baddeleyite (ZrO2), N–Y defect pair (N(O)–Y(Zr)), charge +1, spin 1/2, on the O site with 3 Zr at a mean 2.09 Å, about C1 symmetry, nucleus: Zr with 7 O at 2.07 to 2.32 Å, 3.19 Å from the atom with the most spin by HSE (remark: the isotropic part is numerically unsure by about 3 MHz; the isotropic part lacks core polarization) → smallest-magnitude principal value of the ⁹¹Zr hyperfine tensor -11.1 MHz, A(⁹¹Zr) principal value (middle in magnitude) -11.2 MHz, ⁹¹Zr hyperfine interaction tensor eigenvalue of greatest magnitude -16.7 MHz
HfZrO4 in Pc, Si–W defect pair (Si(Hf)–W(Hf)), polar orthorhombic phase, Hf and Zr in alternate (001) planes, charge 0, spin 1, about C1 symmetry, nucleus: Zr with 7 O at 2.11 to 2.30 Å, 3.36 Å from the atom with the most spin by HSE (remark: hardly checked against measurements for such a metal; the isotropic part is numerically unsure by about 3 MHz; the isotropic part lacks core polarization) → smallest-magnitude principal value of the ⁹¹Zr hyperfine tensor -4.75 MHz, A(⁹¹Zr) principal value (middle in magnitude) -5.52 MHz, ⁹¹Zr hyperfine interaction tensor eigenvalue of greatest magnitude -6.64 MHz